| Compound | Symmetry | Method | Shear modulus (Hill average) [GPa] | Young's modulus (Hill average) [GPa] | Elastic constant C11 [GPa] | Elastic constant C12 [GPa] | Elastic constant C13 [GPa] | Elastic constant C33 [GPa] |
|---|---|---|---|---|---|---|---|---|
| YFe3Ni2 | P6/mmm | PET-OMat-S (machine-learned potential) | 55.14 | 139.4 | 162.4 | 53.76 | 62.86 | 213.2 |
| ZrNi4Au4 | I4/mmm | PET-OMat-S (machine-learned potential) | 49.13 | 133.9 | 250.9 | 97.82 | 138.5 | 213.2 |
| KLaRu2O6 | P4/mmm | SevenNet-l3i5 (machine-learned potential) | 58.60 | 157.4 | 270.5 | 93.33 | 132.5 | 251.2 |
| Cs2AgAuTe2 | P-6m2 | PBEsol | 14.56 | 37.47 | 68.85 | 38.14 | 11.36 | 33.74 |